When the Ta₂Mo (110) surface [#139] (thickness t = 9.1 Å) is calculated with r2SCAN+SOC, the work function φ is 4.73 eV.
When the LaYInGa (110) surface [#216] (thickness t = 10.5 Å) is calculated with DFT-PBEsol, the work function φ is 3.21 eV.
When the (100) surface of PdAu2In [I-4m2] (8.2 Å film) is calculated with DFT-r2SCAN, the work function φ is 4.61 eV.
We ran DFT-r2SCAN on the NbW₂Mo (010) surface [#71] (thickness t = 9.0 Å) and found that its work function φ is 4.59 eV.
When the CsCu₅Se₃ (100) surface [#51] (thickness t = 9.9 Å) is calculated with DFT-PBEsol, the work function φ is 4.13 eV.
We ran DFT-HSE06 on the (10-10) surface of CaScBi2 [R-3m] (12.2 Å film) and found that its work function φ is 3.18 eV.
When the ZrCuGa (112̄0) surface [#187] (thickness t = 4.1 Å) is calculated with DFT-r2SCAN, the work function φ is 4.27 eV.
We ran DFT-PBEsol on the Heusler TiNi₂Sn (110) surface (thickness t = 8.5 Å) and found that its work function φ is 4.44 eV.
When the Mg₃Zn₂Sn (110) surface [#123] (thickness t = 7.0 Å) is calculated with DFT (LDA), the work function φ is 4.16 eV.
We ran v2-sregTM on the ZrAu₂Al₂ (100) surface [#129] (thickness t = 8.1 Å) and found that its work function φ is 4.55 eV.
When the CsPtF₆ (112̄0) surface [#166] (thickness t = 8.0 Å) is calculated with HSEsol+SOC, the work function φ is 8.46 eV.
We ran optB88-vdW on the (001) surface of Pt2Au3Ag2 [C2/m] (17.0 Å film) and found that its work function φ is 5.21 eV.